zinc-blende GaN (F-43m), (110) surface, 6.4 Å film by HSE06@PBE → ionization potential 6.7 eV [lab value: GaN (P63mc): ionisation energy = 7.5 eV (p-type; sum of electron affinity and band gap)]
epsilon-Ti2N (P42/mnm) by RPBE → density of states within about 0.2 eV of the Fermi level 0.498 states/eV per atom
B2 TiRu (Pm-3m), neutral Ti-on-Ru antisite, 32-atom cell by WC → density of states within about 0.4 eV of the Fermi level 0.484 states/eV per atom
TiSnS₃Te (P3m1), neutral native Te interstitial (Teᵢ), relative to the pure elements, supercell of 24 atoms by rSCAN (remark: doubtful: it includes the strain energy of another functional's geometry) → formation energy 3.5 eV